DFT results

At the r2SCAN level, the neutral point defect V_Ti (site 3 of 3) in monoclinic ordered Zr1.5Ti1.5TaSi4 in Pm, no. 6 (supercell of 32 atoms) shows a mean outward shift of the defect site's first shell of neighbours of -0.052 Å and a largest shift of a host atom of 0.100 Å.
According to HISS, the neutral point defect Y_Ga in rhombohedral ordered YGa1.5Al1.5 in R-3m, no. 166 (supercell of 32 atoms) has a density of states within about 0.4 eV of the Fermi level of 0.298 states/eV per atom.
At the PBEsol level, the neutral point defect V_P in rhombohedral LaHfP2 in R-3m, no. 166 (relative to the pure elements, supercell of 28 atoms) shows a defect formation energy of 3.4 eV.
At the PBEsol level, a thin film exposing the (10-10) face of Mn3Cu4Ge2 (thickness t ≈ 12 Å (ordered-cell indices), Au substitution at the outermost Cu sites) shows a work function of 4.6 eV.
According to r2SCAN+D3(BJ)-ATM, the neutral point defect V_Cu in cubic ZrCu4Zn in F-43m, no. 216 (relative to the pure elements, supercell of 24 atoms) has a defect formation energy of 1.3 eV.
At the HSE06 level, the (110) surface plane of tetragonal BaCuAs in I41md, no. 109 (6.2 Å thick film) shows an ionization energy of 3.5 eV.
According to HISS, BaRhCoSn2 in P4/nmm has a density of states within about 0.4 eV of the Fermi level of 0.513 states/eV per atom.
According to HISS+SOC, cubic Fr2NiCl6 in Fm-3m, no. 225 has a calculated band gap of 2.6 eV.
According to HSE06, the (001) surface plane of tetragonal Ta2Mn in I4/mmm, no. 139 (9.7 Å thick film) has a calculated band gap of 0.0 eV.
At the HISS+SOC level, orthorhombic SrMg2O3 in Immm, no. 71 shows a calculated band gap of 6.0 eV.
At the HSE06 level, Fe substituting for Ca (site 1 of 2) in Ca3V2O8 in C2/m (1 in 12) shows a lattice constant a of 10.07 Å, a lattice constant b of 5.518 Å, a lattice constant c of 6.610 Å and a change in volume per atom of -0.459 %.
At the r2SCAN level, the (010) surface plane of orthorhombic Zr2Ta2MoC5 in Imm2, no. 44 (4.5 Å thick film) (remark: doubtful) shows a density of states within about 0.2 eV of the Fermi level of 0.307 states/eV per atom.
According to PBEsol, Fe3Ni4Ga in I4/mmm has a bulk modulus of 202 GPa.
At the r2SCAN+D3(BJ)-ATM level, the (110) surface plane of tetragonal Zr2RuZn in P4/mmm, no. 123 (4.6 Å thick film) shows a work function of 3.9 eV.
According to r2SCAN, the (11-20) surface of Ca2MgO3 in P-3m1 (6.5 Å film) has an ionization energy of 4.1 eV.
According to MACE-MPA-0 (machine-learned potential), orthorhombic TiRh3In2 in Cmmm, no. 65 has a shear modulus (Hill average) of 42.04 GPa, a Young's modulus (Hill average) of 114.8 GPa, a Poisson's ratio (Hill average) of 0.365, a longitudinal speed of sound in a polycrystal of 4.488 km/s, a transverse speed of sound in a polycrystal of 2.067 km/s and an elastic Debye temperature of 272.4 K.
According to HSE12s, the (001) surface plane of orthorhombic Ba5P4 in Cmce, no. 64 (4.2 Å thick film) has an ionization energy of 2.0 eV.
At the r2SCAN level, the (11-20) surface plane of rhombohedral Mn2AuN in R-3m, no. 166 (8.6 Å thick film) shows a work function of 4.3 eV.
According to AM05, Cl substituting for O (site 2 of 4) in Sc3AlO6 in Cmc21 (1 in 24) has a net spin moment of the cell of 1 μB and a largest spin moment on one atom of 0.096 μB.
According to HSE06, the neutral point defect V_Sr (next to 12 Al and 4 Sr) in trigonal ordered Sr0.75Ca0.25Al2 in P3m1, no. 156 (relative to the pure elements, supercell of 36 atoms) (remark: doubtful: it includes the strain energy of another functional's geometry) has a defect formation energy of 1.8 eV.
According to r2SCAN, tetragonal Mg2VRh5B2 in P4/mbm, no. 127 has a density of states within about 0.4 eV of the Fermi level of 0.333 states/eV per atom, a spin polarisation near the Fermi level of 31.24 % and a largest spin moment on one atom of 0.695 μB.
At the r2SCAN level, the point defect Mn_Ni (4-fold site) in orthorhombic Ca2CoNi3As4 in C222, no. 21 (1 out of 9) shows a substitution energy of 0.0 eV.
At the vdW-DF3-opt2 level, orthorhombic ordered Cd0.6Hg0.4Se0.2Te0.8 in Imm2, no. 44 (remark: doubtful: it includes the strain energy of another functional's geometry) shows an energy of formation of -0.3 eV/atom.
According to r2SCAN, the point defect S_Se (next to 4 Ag and 2 Bi) in monoclinic Ag3BiSe4 in C2/m, no. 12 (1 out of 16) has a lattice constant a of 11.00 Å, a lattice constant b of 8.064 Å, a lattice constant c of 4.167 Å, a mean distance from the doped site to its 6 nearest neighbours of 2.789 Å and a change in volume per atom of -0.861 %.